DFT results

When NbPt₂ (Fd-3m) is calculated with r²SCAN, the energy of formation is -0.3 eV per atom.
When C₉Cl₅N (P-1) is calculated with r²SCAN (remark: doubtful: it includes the strain energy of another functional's geometry), the energy of formation is 0.2 eV per atom.
When WCo2Zn (P4/mmm) is calculated with RPA@r2SCAN (remark: doubtful: it includes the strain energy of another functional's geometry), the energy of formation is 0.1 eV per atom.
When As₂OSr₄ (I4mm) is calculated with r²SCAN, the energy of formation is -1.9 eV per atom.
We ran AM05 on C₂Mo₂V (R-3m) (remark: doubtful: it includes the strain energy of another functional's geometry) and found that its energy of formation is -0.3 eV per atom.
When Zr2RhCu3Al2 (P3m1) is calculated with GGA-PBEsol, the energy of formation is -0.5 eV per atom.
When C₂La₂Mg (I4/mmm) is calculated with GGA-PBEsol, the energy of formation is 0.1 eV per atom.
We ran MACE-MPA-0 (machine-learned potential) on Mo₂N₄NbTi (P-3m1) and found that its energy of formation is -0.8 eV per atom.
When Ge₂Ir₇Si₂ (P3m1) is calculated with GGA-PBEsol, the energy of formation is -0.1 eV per atom.
We ran AM05 on Se₄TeZn (P2/c) and found that its energy of formation is 0.0 eV per atom.
When C₁₀H₁₂P₂O₄ (P-1) is calculated with r2SCAN+D4 (remark: doubtful: it includes the strain energy of another functional's geometry), the energy of formation is -0.3 eV per atom.
When BaCoGe₂Pb (I4mm) is calculated with optB88-vdW, the energy of formation is -0.3 eV per atom.
When Y2PdPb (P21/m) is calculated with r²SCAN, the energy of formation is -0.8 eV per atom.
We ran HSE on B₃Mo (R-3m) (remark: doubtful: it includes the strain energy of another functional's geometry) and found that its energy of formation is -0.3 eV per atom.
When LiPdPt₄Sb (P4/mmm) is calculated with PET-MAD-S 1.6 (machine-learned potential), the energy of formation is -0.4 eV per atom.
When LuNiZn₄ (F-43m) is calculated with GGA-PBEsol, the energy of formation is -0.2 eV per atom.
We ran DFT-LDA on CaCu2In (R-3m) and found that its energy of formation is -0.2 eV per atom.
We ran GGA-PBEsol on CoIn₂ (Fm-3m) and found that its energy of formation is 0.1 eV per atom.
We ran GGA-PBEsol on Cu₅NiRu₄ (P3m1) and found that its energy of formation is 0.2 eV per atom.
We ran GGA-PBEsol on MgCdCu2Te4 (I-4m2) and found that its energy of formation is -0.2 eV per atom.
We ran r²SCAN on C₄H₆As₁₀ (P2₁/c) (remark: doubtful: it includes the strain energy of another functional's geometry) and found that its energy of formation is 0.5 eV per atom.
We ran r²SCAN on FeHf₄Zn₃ (P4/mmm) (ferromagnetic order) and found that its energy of formation is -0.2 eV per atom.
We ran GGA-PBEsol on CoGePtSi₃ (R3m) and found that its energy of formation is -0.5 eV per atom.
We ran HSE on Cl₄LiLu (I4₁/a) (remark: doubtful: it includes the strain energy of another functional's geometry) and found that its energy of formation is -2.2 eV per atom.
When LaYLu2O6 (P4/mmm) is calculated with MACE-MPA-0 (machine-learned potential), the energy of formation is -3.2 eV per atom.
When Ni₂O₆Y (P-31m) is calculated with TPSS (remark: doubtful: it includes the strain energy of another functional's geometry), the energy of formation is -1.4 eV per atom.
When Ca₃MgN₂P₂Zn₂ (Pm) is calculated with r2SCAN+D4 (remark: doubtful: it includes the strain energy of another functional's geometry), the energy of formation is -0.9 eV per atom.
When Br₄Cl₂Cs₂Te (I4/mmm) is calculated with DFT-LDA (remark: doubtful: it includes the strain energy of another functional's geometry), the energy of formation is -1.4 eV per atom.
We ran r²SCAN on Co2PdFe9 (P4/mmm) (remark: doubtful: it includes the strain energy of another functional's geometry) and found that its energy of formation is -0.1 eV per atom.
We ran SevenNet-0 (machine-learned potential) on K2BaIrO4 (I-4m2) and found that its energy of formation is -1.6 eV per atom.
When Cu₅Si₄W (P4/mmm) is calculated with r2SCAN+rVV10, the energy of formation is 0.3 eV per atom.
We ran DFT-LDA on Ag₂CuSe (C2/m) (remark: doubtful: it includes the strain energy of another functional's geometry) and found that its energy of formation is 0.1 eV per atom.